{"formula": "CsAu3Se2", "sg": "P-3m1", "xc": "r²SCAN+rVV10", "calculated minimum vertical gap between the valence and conduction bands [eV]": 2.16, "calculated energy gap including spin-orbit interaction [eV]": 1.79}
{"formula": "CaAu₃In₃", "sg": "Pmmn, No. 59", "xc": "r²SCAN", "mean Bader basin volume V_Bader of Ca [Å³]": 15.5, "mean Bader basin volume V_Bader of Au [Å³]": 27.1, "mean Bader basin volume V_Bader of In [Å³]": 21.1}
{"formula": "Sn4TeS3", "sg": "Pm", "xc": "r²SCAN+rVV10", "d_NN(Sn–S) [Å]": 2.61, "d_NN(Sn–Te) [Å]": 2.91}
{"formula": "C₆H₁₅ClN₂S", "sg": "P1̄, No. 2", "xc": "r²SCAN+rVV10", "E_above_hull [meV atom⁻¹]": 117, "cohesive energy (E_coh) [eV/atom]": 4.04, "D_calc [g/cc]": 1.33}